DFT results

rev-vdW-DF2 gives monoclinic Pd2Au8Ag (No. 12) a density of states within about 0.4 eV of the Fermi energy of 0.322 states/eV per atom.
rVV10 gives P at the Se position (site 2 of 3) in monoclinic Ta2PdSe6 (No. 12) (substituted fraction x = 1/18) a density of states within about 0.4 eV of the Fermi energy of 0.283 states/eV per atom.
hybrid DFT (HSE06) gives monoclinic Co2PtNi8 (No. 12) a density of states within about 0.4 eV of the Fermi energy of 0.364 states/eV per atom.
hybrid DFT (HSE06) gives ZnAl5S8 (F-43m) (remark: doubtful) a density of states within about 0.4 eV of the Fermi energy of 0.143 states/eV per atom.
r²SCAN-L predicts that Zn substituting for Ti in A15 Ti3Ir (Pm-3n) (8.33% Zn) has a density of states within about 0.4 eV of the Fermi energy of 1.177 states/eV per atom.
WC gives monoclinic LaY5As6 (No. 12) a density of states within about 0.4 eV of the Fermi energy of 0.131 states/eV per atom.
DFT-PBEsol gives Zn at the Sn position in L12 Pt3Sn (doped with 25% zinc) a density of states within about 0.4 eV of the Fermi energy of 0.490 states/eV per atom.
HSEsol predicts that a neutral Se vacancy (next to 2 Ir and 1 Ni) in IrNiSe4 (C2/m) (36-atom cell) has a density of states within about 0.4 eV of the Fermi energy of 0.286 states/eV per atom.
DFT (r2SCAN) predicts that Au at the Cu position (site 1 of 2) in rhombohedral SrCu3 (No. 166) (substituted fraction x = 1/24) has a density of states within about 0.4 eV of the Fermi energy of 0.370 states/eV per atom.
hybrid DFT (HSE06) predicts that trigonal Co5Ni3Ag2 (No. 156) (remark: doubtful: the cells may be in different spin or electronic states, so their differences needn't come from the stated change) has a density of states within about 0.4 eV of the Fermi energy of 0.268 states/eV per atom, a spin polarisation near the Fermi level of -17.69 % and a maximum local spin moment of 2.294 μ_B.
hybrid DFT (HSE06) predicts that a neutral In-on-Ir antisite in orthorhombic Y5Ir2In4 (No. 55) (44 atoms/cell) has a density of states within about 0.4 eV of the Fermi energy of 0.421 states/eV per atom.
DFT (r2SCAN) gives Zr at the Sr position (9-fold site) in orthorhombic Sr5MgZn2 (No. 69) (substituted fraction x = 1/20) a density of states within about 0.4 eV of the Fermi energy of 1.040 states/eV per atom.
r²SCAN+D3(BJ)-ATM+SOC predicts that rhombohedral Ta7Rh6 (No. 166) has a density of states within about 0.4 eV of the Fermi energy of 0.799 states/eV per atom.
vdW-DF-C09 predicts that tetragonal TiAl3 (No. 139) has a density of states within about 0.4 eV of the Fermi energy of 0.383 states/eV per atom.
rev-vdW-DF2 predicts that Sr3RhIn3Sn2 (P31m) (remark: doubtful: the average over energy may be far from the value at the Fermi level itself, and can even change the other way) has a density of states within about 0.4 eV of the Fermi energy of 0.539 states/eV per atom.
HSE12s gives a neutral Ga vacancy (5-fold site) in triclinic SrAg3Ga9 (No. 2) (26 atoms/cell) (remark: doubtful: a label or description may not fit the structure that was computed) a density of states within about 0.4 eV of the Fermi energy of 0.281 states/eV per atom.